Q: What does ωB97M-V/SMD//B3LYP-D4 give for Ga-Sb bond breaking by HCl(aq) in GaSb modeled as a GaCl2(H2O)-SbH2 cluster (microsolvated by 3 additional H2O, c(preassociated etchant) = 1 mol/L, entering ligand first adds to the metal center) (remark: this method missed its lab check; the vibrations don't confirm a saddle; includes the metal's uptake of water; the metal may hold too few waters)?
A: The electronic energy of the third transition state relative to the separated reactants (Ga-Sb breaks) is -17.9 kJ/mol.

Task: estimate the ωB97M-V/SMD//B3LYP-D4 result for H3PO4 attack on the Si-O bond of Si(OH)2-O in the Si(OH)2O(SiH2O)4 ring, a cluster model of SiO2, in water with H3O⁺ present (associative reaction path, 1 M etchant as a preformed complex, 3 added explicit waters) (remark: this method missed its lab check; the vibrations don't confirm a saddle).
Answer: electronic energy of the third transition state relative to the separated reactants (Si-O breaks) -16.1 kJ/mol

Task: estimate the ωB97M-V/SMD//B3LYP-D4 result for the H2O2-induced oxidation in water of the Ga–P linkage in a GaCl2(H2O)–PH2 cluster representing GaP (3 additional explicit water molecules, 1 M etchant, stepwise oxidation) (remark: this method missed its lab check; probably too high, as this functional overestimates saddles with a long O-O bond; includes the metal's uptake of water; the metal may hold too few waters).
Answer: electronic energy of the third transition state relative to the separated reactants (P-O forms, Ga-P breaks, O-O breaks and H transfer) 51.2 kJ/mol